{"formula": "C14 LaOs₂", "xc": "r2SCAN meta-GGA", "average Bader volume of La [Å^3]": 18.5, "average Bader volume of Os [Å^3]": 19.5}